First-principles data

Calculations on tetragonal Pb2HfZrO6 (space group P4mm, #99) (+0.8% biaxial strain parallel to (110)) with GGA-PBEsol yield a cell volume per atom of 14.4 Å^3/atom. Calculations on hexagonal KFe2Hg9 (space group P6/mmm, #191) with MACE-MPA-0 (machine-learned potential) yield a G_VRH of 7.74 GPa, an aggregate Young's modulus Y (VRH) of 21.20 GPa, a stiffness matrix element C11 of 44.46 GPa, a stiffness matrix element C12 of 35.19 GPa, a stiffness matrix element C13 of 17.93 GPa and a stiffness matrix element C33 of 28.82 GPa.